crystal & symmetry & theory & absorption onset (α = 1 μm⁻¹) [eV] \\
\hline
rhombohedral Sn$_2$I$_3$Br & R-3m & r²SCAN+rVV10 with independent particles and r²SCAN+rVV10's gap, where absorption reaches 1 per μm & 2.37 \\